First-principles data

Task: estimate the PBE result for CsCu2Br3 (Cmcm, #63).
Answer: ΔEf -0.8 eV/atom

Q: What does HSE06 give for scandium sesquichloride (Sc2Cl3) (C2/m, #12)?
A: The calculated direct gap Eg^dir is 1.12 eV.

Q: What does r2SCAN give for InAlSnCl6 (Pna2_1, #33)?
A: The theoretical density is 2.86 g cm⁻³, the energy relative to competing phases is 42 meV atom⁻¹ and the cohesive energy of the solid is 3.28 eV/atom.

Task: estimate the r2SCAN result for HfNbGaC (R-3m, #166).
Answer: ΔEf -0.7 eV/atom

Q: What does r2SCAN+rVV10 give for Ba3Sr2Cl9 (P2_1/m, #11) (spin polarization neglected)?
A: The ΔEf is -2.8 eV/atom.

Task: estimate the r2SCAN+U result for Fe3V2O8 (C2/m, #12).
Answer: ΔEf -2.0 eV/atom

Task: estimate the r2SCAN result for LaZnSn (P6_3/mmc, #194).
Answer: bulk modulus B0 64 GPa

Q: What does r2SCAN+U give for CoGeF6 (R-3)?
A: The atomic volume is 12 Å3/atom.